Computed values

1. solid Ni(C4H10O2PS2)2 (C4H10O2PS2 has SMILES CCOP(=S)([S-])OCC), P21/c molecular crystal with 2 formula units in the primitive unit cell: rev-vdW-DF2 (remark: this method missed its lab check on differences between like compounds; melting and decomposition are ignored; this method overstates metal-organics' vapor pressures, on average over tenfold; a very soft mode may overstate the entropy and pressure; this functional's sublimation energies depend on the pseudopotentials) log10 of the vapor pressure in Pa (125 °C) -0.4
2. solid Pd(C8H11O2)2 (C8H11O2 has SMILES CC(=O)C1=C([O-])CCCC1), orthorhombic molecular crystal in Pbca with 4 formula units in the unit cell: PBE0-D4//rev-vdW-DF2 (remark: the same calculation in rev-vdW-DF2 missed its lab check on differences between like compounds; melting and decomposition are ignored; this method overstates metal-organics' vapor pressures, on average over tenfold) log10 of the vapor pressure in Pa (25 °C) -7.8, log10 of the vapor pressure in Pa (225 °C) 2.4, log10 of the vapor pressure in Pa (275 °C) 3.8, log10 of the vapor pressure in Pa (325 °C) 4.9, sublimation temperature at a vapor pressure of 1 Torr 489 K
3. solid Ag2(thd)2(PEt3)2, P-1 molecular crystal with 2 formula units in the primitive unit cell: r²SCAN+rVV10//rev-vdW-DF2 (remark: the same calculation in rev-vdW-DF2 missed its lab check on differences between like compounds; melting and decomposition are ignored; a very soft mode may overstate the entropy and pressure) log10 of the vapor pressure in Pa (25 °C) -7.6, log10 of the vapor pressure in Pa (125 °C) -0.9, log10 of the vapor pressure in Pa (175 °C) 1.3, log10 of the vapor pressure in Pa (225 °C) 3.0, sublimation temperature at a vapor pressure of 1 Torr 471 K
4. solid Ga(C5H7O3)3 (C5H7O3 has SMILES COC(=O)C=C(C)[O-]), molecular crystal, space group P-1, 2 formula units per primitive cell, hypothetical packing copied from the Al analogue: r²SCAN+rVV10//rev-vdW-DF2 (remark: the same calculation in rev-vdW-DF2 missed its lab check on differences between like compounds; melting and decomposition are ignored; a very soft mode may overstate the entropy and pressure) log10 of the vapor pressure in Pa (25 °C) -5.3, log10 of the vapor pressure in Pa (75 °C) -1.6, log10 of the vapor pressure in Pa (125 °C) 1.1, log10 of the vapor pressure in Pa (175 °C) 3.2, sublimation temperature at a vapor pressure of 1 Torr 421 K
5. solid Ca(C14H23)2(thf) (C14H23 has SMILES CC(C)c1cc(C(C)C)c(C(C)C)[cH-]1), molecular crystal, SG C2/c, 2 f.u./primitive cell, hypothetical packing modeled on the Sr analog: r²SCAN+rVV10//rev-vdW-DF2 (remark: the same calculation in rev-vdW-DF2 missed its lab check on differences between like compounds; melting and decomposition are ignored) log10 of the vapor pressure in Pa (25 °C) -11.7, log10 of the vapor pressure in Pa (200 °C) -0.4, log10 of the vapor pressure in Pa (250 °C) 1.4, log10 of the vapor pressure in Pa (300 °C) 2.9, sublimation temperature at a vapor pressure of 1 Torr 545 K
6. solid Re(C10H15)(CO)3 (C10H15 has SMILES CC1=C(C)CC(C)=C(C)[CH-]1), molecular crystal, SG P21/c, 4 f.u./primitive cell, hypothetical packing modeled on the Mn analog: r²SCAN+rVV10//rev-vdW-DF2 (remark: the same calculation in rev-vdW-DF2 missed its lab check on differences between like compounds; melting and decomposition are ignored) log10 of the vapor pressure in Pa (25 °C) -1.9, log10 of the vapor pressure in Pa (75 °C) 0.7, log10 of the vapor pressure in Pa (125 °C) 2.5, sublimation temperature at a vapor pressure of 1 Torr 386 K
7. solid C4H14B2Cl6N2Si2 (SMILES C[Si](C)(Cl)[NH+]1[B-](Cl)(Cl)[NH+]([Si](C)(C)Cl)[B-]1(Cl)Cl), molecular crystal, space group Pbca, 4 formula units per primitive cell: rev-vdW-DF2 (remark: this method missed its lab check on differences between like compounds; melting and decomposition are ignored; this functional's sublimation energies depend on the pseudopotentials) log10 of the vapor pressure in Pa (25 °C) -3.9, log10 of the vapor pressure in Pa (100 °C) 0.3, log10 of the vapor pressure in Pa (150 °C) 2.2, log10 of the vapor pressure in Pa (200 °C) 3.8, sublimation temperature at a vapor pressure of 1 Torr 420 K
8. solid Tl(C12H28NP2S2) (C12H28NP2S2 has SMILES CC(C)P(=S)(N=P([S-])(C(C)C)C(C)C)C(C)C), P-1 molecular crystal with 2 formula units in the primitive unit cell: r²SCAN-D4//rev-vdW-DF2 (remark: the same calculation in rev-vdW-DF2 missed its lab check on differences between like compounds; melting and decomposition are ignored; this method overstates metal-organics' vapor pressures, on average over tenfold; the crystal's vibrations may need more k-points) log10 of the vapor pressure in Pa (25 °C) -5.8, log10 of the vapor pressure in Pa (150 °C) 1.2, log10 of the vapor pressure in Pa (200 °C) 2.9, log10 of the vapor pressure in Pa (250 °C) 4.3, sublimation temperature at a vapor pressure of 1 Torr 448 K